Simulation summary

[r2SCAN+rVV10] monoclinic C7H6N4NiS2 (P2_1/c, No. 14): magnetic moment = 0.00 μB/atom
[DFT-r2SCAN] Ca3PdGa3Sn2 (P-62m): N(EF) = 0.30 per eV per atom